Computed values

bulk cubic (Fm-3m) ZrO2; r2SCAN+rVV10 (remark: not checked against measurements); volume per cation: 32.77 Å³; energy relative to the bulk monoclinic (P21/c) phase: 138.1 meV per cation
*CH₂CHN → *CHCHN + *H on the Al/Ni-terminated NiAl(110) facet; optB88-vdW//rev-vdW-DF2 (remark: the same calculation in rev-vdW-DF2 missed its lab check); activation barrier from the adsorbed reactant: 0.86 eV
NbN (P-6m2), neutral N vacancy, removed N referred to the pure element; RPBE on rescaled r2SCAN geometries (remark: not checked against measurements); defect formation energy: 3.8 eV
gaseous YMe3, name: trimethylyttrium; r2SCAN-D4//ωB97X-D3(BJ) (remark: not checked against measurements); vertical ionization energy: 7.94 eV; adiabatic ionization energy: 7.53 eV; vertical electron affinity: 0.71 eV; adiabatic electron affinity: 0.82 eV; anion vertical detachment energy: 0.86 eV
the gas-phase reaction Hf(CH3O)3Cp + cyclo[NHSiH2NHSiH2] → Hf(cyclo[NSiH2NHSiH2])(CH3O)3 + CpH, second reactant: a molecular model of a silazane ring of two Si; surface modeled: silicon nitride; transition-state theory with Eckart tunneling on ωB97M-V//ωB97X-D3(BJ) (remark: not checked against measurements; a structure keeps a stray imaginary mode); log10 of the reaction probability per collision (100 °C, high-pressure limit): -19.6; log10 of the reaction probability per collision (200 °C, high-pressure limit): -16.8; log10 of the reaction probability per collision (300 °C, high-pressure limit): -15.0; log10 of the reaction probability per collision (400 °C, high-pressure limit): -13.7
beta-Ga₂O₃, Mg_Ga, most favourable atomic arrangement for each defect charge; HSEsol (remark: the supercell may bias an open shell's anisotropy; not checked against measurements); lowest principal value of the elastic dipole (positive if it expands the crystal) (charge 0): 2.8 eV; middle principal value of the elastic dipole (positive if it expands the crystal) (charge 0): 5.0 eV; highest principal value of the elastic dipole (positive if it expands the crystal) (charge 0): 5.9 eV
gaseous ZrH(NHMe)3, name: hydridotris(methylamido)zirconium; binary-encounter-Bethe (BEB) theory on Hartree-Fock orbitals with an ωB97M-V threshold (remark: not checked against measurements; Hartree-Fock's electronic state may differ from DFT's); electron-impact ionization rate coefficient (Maxwellian electrons, kT = 2 eV): 6.7e-16 m³/s; electron-impact ionization rate coefficient (Maxwellian electrons, kT = 3 eV): 4.8e-15 m³/s; electron-impact ionization rate coefficient (Maxwellian electrons, kT = 5 eV): 2.9e-14 m³/s; electron-impact ionization rate coefficient (Maxwellian electrons, kT = 10 eV): 1.4e-13 m³/s
the gas-phase reaction SnH3(NH2) → SnH3 + NH2; a collision-limit estimate on PBE0-D3(BJ) (remark: not checked against measurements); log10 of an upper bound on the high-pressure rate constant in s⁻¹ (200 °C): -15.4; log10 of an upper bound on the high-pressure rate constant in s⁻¹ (300 °C): -9.7; log10 of an upper bound on the high-pressure rate constant in s⁻¹ (400 °C): -5.7
anatase TiO2 with 1 Ca for Ti and 2 F for O in 16 formula units, lowest arrangement found, stress-free; HSE06 on r2SCAN+rVV10 geometries (remark: the same calculation in r2SCAN+rVV10 missed its lab check; the rutile cell can't hold a distortion that may lower it; these methods wrongly put other TiO2 phases below rutile); energy relative to the rutile phase: -114.7 meV per formula unit
half-monolayer (2×1) phase of O in triply coordinated sites on Mo(110), C atom (bonded to 2 H, C and Al; C-C 1.53 Å, C-Al 1.97 Å) of intact adsorbed AlEt3, areal coverage of 0.89 per square nanometer; PBEsol ΔSCF on r2SCAN+rVV10 geometries (remark: not checked against measurements; at best metastable, as a reacted form is lower); core-level C 1s binding-energy shift (relative to C bonded to 2 H, C and Al in gaseous AlEt3, after adding the adsorbate-free surface's work function): -1.02 eV
low-density amorphous structure of InGaZnO₄ at 4.75 grams per cubic centimetre, In atom (neighbours O at 2.11, 2.12, 2.14, 2.14 and 2.36 Å; nearest metal Ga at 3.03 Å; 5.39 Å from the defect) at an O vacancy holding one H (charge 0; as H on metal; the missing O was bonded to 1 In, 1 Ga and 1 Zn; nearest metals Zn at 1.7 Å, Ga at 1.9 Å, In at 2.8 Å, Ga at 3.2 Å and Zn at 3.7 Å); HSE06 on r2SCAN geometries (remark: a learned potential made the glass; it may ionize in a larger cell; this form is never the stable one in HSE06); net s spin on the atom (in its PAW sphere): 0.013 electrons; net p spin on the atom (in its PAW sphere): 0.006 electrons; net d spin on the atom (in its PAW sphere): 0.001 electrons
SiO on Al-terminated gamma-TiAl(110); detailed balance with unit sticking on optB88-vdW//rev-vdW-DF2 (remark: the same calculation in rev-vdW-DF2 missed its lab check on binding energies; some starts fell apart, so it may be short-lived); log10 of the desorption rate constant in s⁻¹ (200 °C): -14.9; log10 of the desorption rate constant in s⁻¹ (300 °C): -9.4; log10 of the desorption rate constant in s⁻¹ (400 °C): -5.6
single Mg-for-Al substitution in the surface plane of CoAl(110) with mixed Al/Co termination; BEEF-vdW on rescaled rev-vdW-DF2 geometries (remark: the same calculation in rev-vdW-DF2 missed its lab check on pure metals); substitution energy (Mg taken from solid Mg, Al returned to solid Al): 0.90 eV; segregation energy (from the like site 4.1 Å deep, negative if this site is favored): -0.57 eV
h-BN (#194), C_N, at the measured lattice, charge 0, spin 1/2, about D3h symmetry, nucleus: C with 3 B at 1.51 Å, part of the defect and with the most spin; DFT-HSE06; principal ¹³C hyperfine value (smallest in size): -26.2 MHz; principal ¹³C hyperfine value (middle in size): -26.2 MHz; principal ¹³C hyperfine value (largest in size): 138 MHz; core-polarization part of the isotropic ¹³C hyperfine coupling: -60.6 MHz
gas-phase addition reaction of MoO₂F₂ with HCHO giving Mo(HCOO)(OH)F₂; ωB97X-D3(BJ); reaction entropy at 298 K and 1 bar: -134.5 J/(mol K); zero-point contribution to the reaction enthalpy: 9.9 kJ/mol
zinc oxide (ZnO), (V_Zn + Cu_Zn) complex, charge +1, spin 2, about C1 symmetry, nucleus: O with 1 Cu at 1.82 Å and 2 Zn at 1.95 Å, 1.82 Å from the atom with the most spin; PBEsol on HSE06 geometries (remark: the ground state is unsure; sensitive to the k-mesh); isotropic ¹⁷O hyperfine coupling a: -6.58 MHz; axial ¹⁷O hyperfine coupling b (A∥ = a + 2b): -6.75 MHz; quadrupole coupling eQVzz/h of ¹⁷O: -2.96 MHz; net spin on the atom (in its Voronoi cell): 0.424 electrons
phosphosilicate glass with one P to eight Si (modelled as Si32P4O74), one triplet O2 molecule; rev-vdW-DF2 on r2SCAN+rVV10 geometries (remark: not checked against measurements; the glass is a bond-switching model; the search can miss sites where the gas takes an electron or reacts); barrier to permeation (highest point of the easiest path through the glass, relative to the free gas, median over 5 cells): 0.76 eV; barrier to diffusion (highest point of the easiest path through the glass, relative to the lowest site, median over 5 cells): 0.99 eV
Cl* on Si-terminated CoSi₂(111) with O preadsorbed at a coverage of 10.8 nm⁻², periodic surface cell of 1.12 square nanometres; RPBE//rev-vdW-DF2 (remark: the same calculation in rev-vdW-DF2 missed its lab check on clean surfaces; the surface itself rearranges; the layer rearranges into a lower form than its reference; the layer has a lower arrangement that the search missed; may include a further rebuilding of the surface); adsorption energy (negative if bound): -3.32 eV; change in adsorption energy from the clean surface (positive if weaker): -0.57 eV
vapor-phase ligand metathesis of WF₆ with TiCl₄ giving WClF₅ and TiCl₃F; ωB97X-D3(BJ); W-Cl distance (new bond in the first product): 2.26 Å; W-Cl Mayer bond order (new bond in the first product): 1.21; Hirshfeld charge on the W in the first product: 0.91 e; Ti-F distance (new bond in the second product): 1.73 Å; Ti-F Mayer bond order (new bond in the second product): 1.03; Hirshfeld charge on the Ti in the second product: 0.52 e
otherwise H-terminated Si(110), reaction GeH4(g) → GeH3* + H* (dissociative adsorption; GeH3 goes to the Si atom and H to the Ge atom) at two bonded surface atoms (bare Si and bare Ge), 1.25 nm² simulation cell; HSE06-D3(BJ)//r2SCAN+rVV10 with a CCSD(T) cluster correction (remark: r2SCAN+rVV10 missed its lab check on barriers; a lower path may exist; one fragment hasn't reached its own site); activation barrier (from the adsorbed state): 0.66 eV; transition-state energy (relative to the separated reactants): 0.33 eV; overall barrier (largest rise from any state to a later one): 0.66 eV
amorphous oxide of In and Zn in the atomic ratio 5:1, H on metal at an O vacancy holding two H (charge 0); LAK on r2SCAN geometries (remark: such values missed their lab check, which had only other elements; a learned potential made the glass); size of the quadrupole coupling C_Q of ²H (mean over 4 sites): 0.042 MHz; size of the quadrupole coupling C_Q of ²H (lowest of 4 sites): 0.027 MHz; size of the quadrupole coupling C_Q of ²H (highest of 4 sites): 0.053 MHz; scatter (1σ) of the size of the quadrupole coupling C_Q of ²H (over 4 sites): 0.011 MHz
H₂PO₄⁻-induced Si–O bond scission in Si(OSiH₃)₂(CH₃)–OSiH₃ (low-k OSG cluster model) in aqueous solution, associative pathway, 3 additional explicit waters, etchant concentration 1 mol/L; ωB97M-V/SMD//B3LYP-D4 (remark: this method missed its lab check); Gibbs energy of the reactant complex relative to the separated reactants (25 °C): 25.7 kJ/mol; Gibbs energy of the first transition state relative to the separated reactants (Si-O forms, 25 °C): 61.3 kJ/mol; Gibbs energy of the intermediate relative to the separated reactants (adduct, 25 °C): 55.2 kJ/mol; Gibbs energy of the second transition state relative to the separated reactants (Si-O breaks and H transfer, 25 °C): 76.2 kJ/mol; Gibbs energy of the product complex relative to the separated reactants (25 °C): 21.1 kJ/mol
amorphous SiO₂ surface bearing 4.1 OH groups per nm², reaction [C8H10O2Si]H* + RuO4 → [C8H10O2Si]ORuO2(OH)* at a full inhibitor layer of trimethoxy(phenyl)silane (bound by SiPh(OMe)3 + H* → SiC8H11O2* + CH4O; 2.1 per nm²), 1.45 nm² periodic slab model; rev-vdW-DF2//r2SCAN+rVV10 (remark: not checked against measurements; one patch of a glass that a learned potential made; the slab has a lower form); transition-state energy (relative to the separated reactants): 0.37 eV; activation barrier (from the adsorbed state): 0.78 eV; reaction energy (from the separated reactants to the adsorbed products): -1.23 eV
the gas-phase dissociative electron attachment e⁻ + W(CF3)Cl5 → WCl5 + CF3⁻; ωB97M-V//ωB97X-D3(BJ) (remark: not checked against measurements; far from the other functionals); thermochemical threshold energy at 0 K: -1.02 eV
gaseous BCl(OH)2, name: chlorodihydroxyborane; ωB97M-V without VV10//ωB97X-D3(BJ); dipole moment: 1.04 D
clean (101̄0) surface of GaN following HF adsorption to a coverage of 9.1 molecules/nm², in-plane supercell area: 0.99 nm2; r2SCAN+rVV10 (remark: a rebuilt layer, which a real surface needn't reach); number of broken back bonds in the cell: 3
SiMe3(NEt2) adsorbed on bare monoclinic WO3(001), non-dissociative adsorption, θ = 0.92 nm⁻²; rev-vdW-DF2//r2SCAN+rVV10 (remark: not checked against measurements; the gap nearly closes, so it's sensitive to the cell and method; at best metastable, as a reacted form is lower in r2SCAN+rVV10); adsorption energy (negative if bound): -0.96 eV
Al-doped tetragonal HfO₂ (P42/nmc, 12.5% cation substitution, 3.12% of O sites vacant for charge compensation) with dopants sequentially filling adjacent cation planes perpendicular to the b axis of the polar phase, variable-cell relaxation to zero stress, Hf₂₈Al₄O₆₂ supercell; DFT-PBEsol (remark: the same calculation in r2SCAN+rVV10 missed its lab check; the tetragonal cell is distorted, and is tetragonal only on average); mean static permittivity (at fixed strain): 33.9; lowest principal static permittivity (at fixed strain): 25.3; middle principal static permittivity (at fixed strain): 35.9; highest principal static permittivity (at fixed strain): 40.4
titanium nitride (TiN) (#225), vacancy-mediated migration of Pd, substitutional on the N site, paired with a N vacancy, chemical potentials limited by the elemental phases or spontaneous vacancy formation, competing compounds neglected; PBEsol on r2SCAN geometries (remark: the same calculation in r2SCAN missed its lab check; diffusion in real samples may be far faster); activation energy of diffusion with equilibrium vacancies (Ti-rich): 3.52 eV; activation energy of diffusion with equilibrium vacancies (N-rich): 6.06 eV
H at the asymmetric 52.2° grain boundary (3 -4 0)/(2 -11 10) (Σ75) in fcc Ir, lowest arrangement found, 3.61 solute atoms per nm²; RPBE (remark: not checked against measurements); segregation energy from its most stable site in bulk Ir (negative if bound) (mean per solute atom): -0.82 eV
gas-phase reaction WO2I2 + H2 → WO2HI + HI; ωB97M(2)//PBE0-D3(BJ) (remark: not checked against measurements); reaction enthalpy at 298 K: 126.4 kJ/mol
isolated neutral Xe–Ir diatomic system, lowest electronic state obtained, classical binary collision, repulsive part of the potential only, xenon on iridium at rest, incident energy in the lab frame; scalar-relativistic r2SCAN (remark: not checked against measurements); nuclear stopping cross section (at 168 eV): 469 eV Å²; nuclear stopping cross section (at 505 eV): 934 eV Å²; nuclear stopping cross section (at 1683 eV): 1810 eV Å²; nuclear stopping cross section (at 5049 eV): 3050 eV Å²